{"compound": "Ba3PtZrSe3S3", "space_group": "Cc", "method": "r²SCAN", "E_form [eV per atom]": -1.87}
{"compound": "Mn9Pd10Ge8", "space_group": "Cm", "method": "r²SCAN", "rigidity modulus [GPa]": 38, "Young's modulus [GPa]": 104}
{"compound": "Zr3Co4Si4", "space_group": "Immm", "method": "GGA-PBEsol", "resistivity ρ at 300 K [uOhm cm]": 40.6}
{"compound": "MgBeS2(103) surface", "space_group": "I-42d", "method": "r²SCAN", "surface energy per unit area [J/m^2]": 0.75}
{"compound": "Sc2HgB3", "space_group": "P-3m1", "method": "the RPA on the rivals' mixture (on r²SCAN's orbitals)", "ΔE_RPA relative to the competing phase mixture [meV per atom]": 32}
{"compound": "KMnW2O8", "space_group": "C2/c", "method": "r²SCAN", "magnetic moment per atom [Bohr magnetons per atom]": 0.00}
{"compound": "GaN", "space_group": "P6cc", "system": "(10-10) surface", "method": "r²SCAN", "surface energy per unit area [J/m^2]": 0.94}
{"compound": "CuMnPO4", "space_group": "Cmcm", "method": "r²SCAN+U", "magnetic moment per atom [Bohr magnetons per atom]": 0.00}